DFT results

r²SCAN ΔSCF predicts that the complex formed by Ta replacing Zr and Si replacing Zr in baddeleyite (ZrO2) (charge +1, atom: Ta with 7 O at 1.95 to 2.24 Å, part of the defect) (remark: such values missed their lab check, which had only other elements; the frozen core may make Ta's shifts 10 to 20% too large) has a core-level Ta 4f binding-energy shift (relative to Ta on Zr's site at charge +1) of -0.36 eV, an initial-state part of the Ta 4f shift (relative to Ta on Zr's site at charge +1) of -0.37 eV and a final-state (screening) part of the Ta 4f shift (relative to Ta on Zr's site at charge +1) of 0.01 eV. LAK ΔSCF on r²SCAN geometries predicts that a Ta atom (bonded to 1 H at 1.91 Å, 5 N at 2.08 to 2.48 Å and 1 Ta at 2.84 Å; bonded to the added H; in the electrode's outer plane) at interstitial H (1.8 Å into the monoclinic HfO2(001) from the electrode's outer plane) in a stack of monoclinic HfO2(001) sandwiched between TaN(001) electrodes (remark: atoms' shifts narrowly missed their lab check; one small model of the interface; the stack has a lower, rebuilt form) has a core-level Ta 4f binding-energy shift (relative to the same atom without the defect) of -0.06 eV.